Computed values

## SrLa8Co4 (space group I4/m)
r2SCAN meta-GGA results
energy of formation: 0.0 eV/atom

## Au4Zn2Sn3 (space group C2/m)
r2SCAN meta-GGA results
energy of formation: -0.1 eV/atom

## Ba5Zn4In (space group P4/mmm)
r2SCAN meta-GGA results
energy of formation: -0.2 eV/atom

## Ba2PaOsO8 (space group P-1)
r2SCAN meta-GGA results
energy of formation: -2.6 eV/atom

## LiLuW2O8 (space group P2/c)
r2SCAN meta-GGA results
energy of formation: -2.7 eV/atom

## ZnPdF4 (space group C2/c)
r2SCAN meta-GGA results
energy of formation: -1.9 eV/atom

## Sc4IrPd3 (space group P4/mmm)
r2SCAN meta-GGA results
energy of formation: -1.0 eV/atom

## C12H20N2O2S (space group P2_1)
r²SCAN+rVV10 results
energy of formation: -0.2 eV/atom

## FeCo2Zn (space group P4/mmm)
r2SCAN meta-GGA results
energy of formation: 0.0 eV/atom

## SrLaCoMnO6 (space group Cm)
r²SCAN+U results
energy of formation: -2.6 eV/atom

## CsCuFeF6 (space group P1)
r²SCAN+U results
energy of formation: -2.5 eV/atom

## LiTlDyCl5 (space group C2/c)
r²SCAN+rVV10 results
energy of formation: -2.2 eV/atom

## Pu3SnC (space group Pm-3m)
r2SCAN meta-GGA results
energy of formation: -0.6 eV/atom

## CaLaAgFeO6 (space group Pc)
r²SCAN+U results
energy of formation: -2.1 eV/atom

## (CH3NH3)2KRuBr6 (space group P-3m1)
r²SCAN+rVV10 results
energy of formation: -0.5 eV/atom

## TlHgCrF6 (space group P312)
r²SCAN+U results
energy of formation: -2.3 eV/atom

## V3As2O9 (space group P4bm)
r²SCAN+U+rVV10 results
energy of formation: -2.0 eV/atom

## Sc2ZrNi3Al3 (space group Amm2)
r2SCAN meta-GGA results
energy of formation: -0.7 eV/atom

## CsNaBi (space group P-1)
r²SCAN+rVV10 results
energy of formation: -0.5 eV/atom

## Sr2Pt4Ga3Ge (space group P-4m2)
r2SCAN meta-GGA results
energy of formation: -0.9 eV/atom

## Y3Zn3Si2 (space group Cmcm)
r2SCAN meta-GGA results
energy of formation: -0.6 eV/atom

## Pd2Au3 (space group Cmcm)
r2SCAN meta-GGA results
energy of formation: -0.1 eV/atom

## C11H15BINO4 (space group P21)
r²SCAN+rVV10 results
energy of formation: -0.4 eV/atom

## Mo2FeNi6 (space group C2/m)
r2SCAN meta-GGA results
energy of formation: 0.1 eV/atom